Task: estimate the r2SCAN meta-GGA result for Ni6Al3Si (space group R3m).
Answer: net magnetic moment 0.00 μB per atom

Q: What does r²SCAN+rVV10 give for CsRb3NaI3 (space group Pm-3m)?
A: The volume is 54.9 Å³ per atom.

Task: estimate the r2SCAN meta-GGA result for BaAgF4 (space group Cmc2_1).
Answer: density 5.28 g/cm³, energy above competing phases 20 meV/atom and cohesive energy 4.15 eV/atom

Q: What does r²SCAN+rVV10 give for CsNbMo2S6 (space group Amm2)?
A: The net magnetic moment is 0.00 μB per atom.

Task: estimate the HSE06 hybrid DFT result for MgHfOsSn (space group F-43m).
Answer: computed band gap 0.99 eV

Q: What does HSE06 hybrid DFT give for Ba8Mn13Pd3O40 (space group P2/m)?
A: The largest atomic moment is 2.68 μB, the magnetisation is 0.21 T and the lead of parallel spins over the best other order is -37 meV per magnetic atom.

Q: What does GGA-PBE give for PuRu2Si2 (space group I4/mmm)?
A: The largest atomic moment is 4.93 μB, the magnetisation is 0.72 T, the size of the spin polarisation at Fermi level is 69 % and the lead of parallel spins over the best other order is 47 meV per magnetic atom.

Task: estimate the r2SCAN meta-GGA result for BaHfSe3 (space group Pnma).
Answer: volume 28.0 Å³ per atom

Task: estimate the r2SCAN meta-GGA result for NaMnTe2 (space group P3_121).
Answer: volume 28.1 Å³ per atom

Task: estimate the r²SCAN+U result for Fe(HF2)F2 (space group Cc).
Answer: computed band gap 4.06 eV

Q: What does r2SCAN meta-GGA give for SrGdPt2As2 (space group P-3m1)?
A: The formation energy is -1.27 eV per atom.

Task: estimate the r2SCAN meta-GGA result for Rb2TiSiO5 (space group C2/m).
Answer: net magnetic moment 0.00 μB per atom

Q: What does r²SCAN+U give for wolframite-type manganese molybdate?
A: The computed band gap is 1.64 eV.

Task: estimate the HSE06 hybrid DFT result for K2PtTe (space group Cmcm).
Answer: computed least direct gap 1.01 eV

Task: estimate the r2SCAN meta-GGA result for WCoGe (space group Pnma) (no spin).
Answer: density 13.23 g/cm³, cohesive energy 5.42 eV/atom and states at Fermi level 0.59 per eV per atom

Q: What does r2SCAN meta-GGA give for LaIr2Si2 (space group I4/mmm)?
A: The shear modulus is 108 GPa and the Young's modulus is 264 GPa.

Q: What does HSE06 hybrid DFT give for MgMn2Sb2 (space group P-3m1)?
A: The computed band gap is 0.98 eV.

Q: What does r2SCAN meta-GGA give for CsTc3Sb5 (space group P6/mmm)?
A: The volume is 29.6 Å³ per atom.

Task: estimate the r2SCAN meta-GGA result for Re2FeB (space group Cmcm).
Answer: volume 11.7 Å³ per atom

Task: estimate the GGA-PBE result for Co8Ni4P5 (space group I4/m).
Answer: formation energy -0.48 eV per atom

Q: What does r2SCAN meta-GGA give for LiPd2F5 (space group I4_1/amd)?
A: The volume is 15.0 Å³ per atom.

Q: What does HSE06 hybrid DFT give for HfPtSn (space group F-43m)?
A: The computed least direct gap is 2.47 eV.

Task: estimate the r²SCAN+rVV10 result for Cu3MgBr5 (space group Cm).
Answer: formation energy -0.70 eV per atom

Task: estimate the r²SCAN+U result for Li3Co2SbO6 (space group Fddd).
Answer: largest atomic moment 2.60 μB, magnetisation 0.00 T and lead of parallel spins over the best other order -29 meV per magnetic atom

Task: estimate the DD-r²SCANH with spin-orbit coupling result for CsSb4O6Cl (space group P6/mmm).
Answer: computed band gap 5.07 eV

Q: What does r2SCAN meta-GGA give for EuGa2 (space group P6/mmm)?
A: The density is 6.79 g/cm³, the energy above competing phases is -34 meV/atom, the cohesive energy is 3.26 eV/atom and the states at Fermi level is 0.95 per eV per atom.

Q: What does r²SCAN+rVV10 give for CdMn4Se5 (space group I-4)?
A: The lead of parallel spins over the best other order is -114 meV per magnetic atom.

Q: What does PBEsol+DMFT at 600 K, paramagnetic give for Sr3Fe2O4Cl2 (space group I4/mmm)?
A: The largest instantaneous local moment along one axis by DMFT is 3.85 μB, the paramagnet's largest lasting local moment along one axis by DMFT is 3.8 μB and the gap of the paramagnet by DMFT is 1.8 eV.

Task: estimate the r²SCAN+rVV10 result for La3CrSbN3 (space group P6_3/m).
Answer: computed band gap 0.90 eV

Task: estimate the r²SCAN+U fit to orders, Monte Carlo result for NiMnO3 (space group P-31c) (transition: Néel).
Answer: Néel temperature by the fit to orders 210 K

Q: What does r²SCAN+U give for Mn2FeReO8 (space group P2)?
A: The net magnetic moment is 0.25 μB per atom.

Q: What does r²SCAN+U, with Eu³⁺ and U = 5 eV give for NaEuTi2O6 (space group P1) (U: 5, valence: 3)?
A: The band gap with the 4f electrons by r2SCAN+U is 2.24 eV.